Q: What does r2SCAN+rVV10 give for AgSbO2 (space group Pma2, #28)?
A: The median of the energy distribution of optical transitions is 5.262 eV.

Task: estimate the DFT (r2SCAN) result for Y2ZnSnO6 (space group C2/m, #12).
Answer: median of the energy distribution of optical transitions 8.955 eV

Task: estimate the sX-LDA result for CsInBiH (space group P3m1, #156) (biaxial ε∥ = -1%, (0001) plane).
Answer: median of the energy distribution of optical transitions 2.497 eV

Task: estimate the DFT (PBEsol) result for PbCu2SiTe4 (space group I222, #23) (constrained to the BaCu2SiTe4 lattice).
Answer: median of the energy distribution of optical transitions 2.198 eV

Task: estimate the DFT (PBEsol) result for K2SrPbSi2O7 (space group P3, #143).
Answer: median of the energy distribution of optical transitions 8.656 eV

Task: estimate the r2SCAN+rVV10 result for PbSrAsBr (space group R3m, #160) (constrained to the PbSrPBr lattice).
Answer: median of the energy distribution of optical transitions 4.345 eV

Q: What does DFT-LDA give for LiCu3ZrTe4 (space group P-43m, #215) (shear strain of +3.6% between the [001] and [110] directions)?
A: The median of the energy distribution of optical transitions is 3.656 eV.

Q: What does DFT (PBEsol) give for Mg2Pb5S5Se2 (space group Cm) (on the lattice of Mg2Cd5S5Se2)?
A: The median of the energy distribution of optical transitions is 3.058 eV.

Q: What does HSE06+BSE give for ZnLuAlSe4 (space group I-4, #82) (under 1 GPa pressure)?
A: The median of the energy distribution of optical transitions is 5.027 eV.

Q: What does MS1 give for chalcopyrite magnesium germanium phosphide?
A: The median of the energy distribution of optical transitions is 4.954 eV.

Q: What does mBJ give for Mg3BN3 (magnesium boron nitride) (space group P4/mmm, #123) (biaxial ε∥ = +1%, (001) plane)?
A: The median of the energy distribution of optical transitions is 8.836 eV.

Task: estimate the DFT-LDA result for CsTlSe (space group P4/nmm).
Answer: median of the energy distribution of optical transitions 3.598 eV

Q: What does TASK give for SrSbAsO6 (space group P312, #149)?
A: The median of the energy distribution of optical transitions is 12.00 eV.

Q: What does DFT (PBEsol) give for SrCuSF (space group P4/nmm, #129) (-1.2% axial strain in the [001] direction)?
A: The median of the energy distribution of optical transitions is 5.900 eV, the strain-induced change in total energy is 0.603 meV per atom and the uniaxial normal stress (compression negative) is -0.858 GPa.

Task: estimate the r2SCAN+D3(BJ) result for B3N2P (space group Fmm2, #42) (under 3 GPa pressure).
Answer: median of the energy distribution of optical transitions 4.773 eV

Q: What does DFT (r2SCAN) give for HfZrSi2C4 (space group P3m1, #156) ((0001)-plane biaxial strain: +4.5%, cell clamped out of plane)?
A: The median of the energy distribution of optical transitions is 4.566 eV, the strain-induced change in total energy is 59.02 meV per atom and the average of the two in-plane principal stresses (tension taken as positive) is 14.52 GPa.